DFT results

rhombohedral Sn₂GaInO₆ in No. 146 by SevenNet-0 (machine-learned potential) => c44 45.46 GPa, Poisson's ratio (Hill) 0.353, longitudinal wave speed cL in a polycrystal 5.515 km s⁻¹, transverse elastic wave velocity in the polycrystal 2.625 km s⁻¹, θD^el 373.3 K
monoclinic Zn₂Eu₂As₃ in No. 12 by PBE+U => largest local spin magnetic moment μ_spin 6.730 Bohr magnetons
cubic CoLaP in No. 198 by DFT (PBE) => cell parameter a 6.092 angstrom
GeSnS2Se2, sheet by PBE+D3(BJ) (remark: doubtful: the gap is so narrow that the bands may be inverted) => hole conductivity effective mass (directional harmonic mean) 0.364 m0